Calculated properties

When F_O in a-InGaZnO₄ (cooling rate 270 K/ps) (at an O site originally bonded to Ga at 1.90 Å, Ga at 2.04 Å, In at 2.12 Å, In at 2.30 Å) is calculated with r2SCAN (remark: a learned potential made the glass; not checked against measurements; one site in one model; includes a lasting rearrangement of the glass), the Fermi level, counted upwards from the conduction band minimum, at which the ion takes two electrons and parts into a neutral O vacancy and a distant ion (charge +1) is 0.90 eV.

When fluorine incorporated in place of oxygen in an amorphous oxide of In, Ga and Zn in the atomic ratio 2:1:1 (at an O site originally bonded to In at 2.02 Å, In at 2.06 Å, In at 2.12 Å) is calculated with HISS (remark: a learned potential made the glass; not checked against measurements; one site in one model), the Fermi level, counted upwards from the conduction band minimum, at which the ion takes two electrons and parts into a neutral O vacancy and a distant ion (charge +1) is 0.32 eV.

We ran HSE06 on substitutional F on the O site in amorphous In-Zn-O (In:Zn = 1:5) (at an O site originally bonded to Zn at 1.96 Å, Zn at 1.99 Å, Zn at 2.01 Å, Zn at 2.09 Å) (remark: a learned potential made the glass; not checked against measurements; one site in one model; includes a lasting rearrangement of the glass) and found that its Fermi level, counted upwards from the conduction band minimum, at which the ion takes two electrons and parts into a neutral O vacancy and a distant ion (charge +1) is 0.93 eV.

When fluorine incorporated in place of oxygen in an amorphous oxide of In, Ga and Zn in the atomic ratio 1:4:1 (at an O site originally bonded to Ga at 1.85 Å, Ga at 1.90 Å, Ga at 2.13 Å, Zn at 2.20 Å) is calculated with r2SCAN (remark: a learned potential made the glass; not checked against measurements; one site in one model), the Fermi level, counted upwards from the conduction band minimum, at which the ion takes two electrons and parts into a neutral O vacancy and a distant ion (charge +1) is 0.66 eV.

When substitutional Cl on the O site in amorphous Ga-Zn-O (Ga:Zn = 1:5) (at an O site originally bonded to Zn at 1.82 Å, Zn at 2.05 Å, Zn at 2.12 Å, Zn at 2.18 Å) is calculated with HSE06 (remark: a learned potential made the glass; not checked against measurements; one site in one model; includes a lasting rearrangement of the glass), the Fermi level, counted upwards from the conduction band minimum, at which the ion takes two electrons and parts into a neutral O vacancy and a distant ion (charge +1) is 0.44 eV.